Crystal  Space group  Case  Functional  Remark  Activation energy of diffusion with equilibrium vacancies (Ta-rich) [eV]  Activation energy of diffusion with equilibrium vacancies (N-rich) [eV]
TaN (tantalum mononitride)  P-62m  vacancy-mediated Mo diffusion, Ta sublattice, paired with V_Ta, rich limits at the elemental references or the onset of spontaneous vacancy formation, other compounds not considered  PBEsol on r²SCAN geometries  the same calculation in r2SCAN missed its lab check; may not be converged with the cell's size; diffusion in real samples may be far faster  7.00  4.31